Computed values

1. trigonal Ba3AsPO2Se6 (P3m1, trigonal): r2SCAN (remark: doubtful: the cell and its end members may not have kept one structure) energy of mixing from Ba3P2O2Se6 and Ba3As2O2Se6 in the P-3m1 structure 1.578 meV/atom